Computed values

1. wurtzite AlN in P63mc: HSE06@PBE calculated band gap 5.54 eV; vs measured: band gap 5.9 eV (wurtzite, 300 K)
2. KAlHf2O6 in P4/mmm: DFT-LDA (remark: doubtful: the gap is so narrow that the bands may be crossed or inverted) calculated band gap 0.07 eV
3. sulvanite copper niobium sulfide in P-43m: GW (G0W0@PBE) calculated band gap 2.60 eV
4. AuAgI2 in R3m: WC+SOC calculated band gap 0.00 eV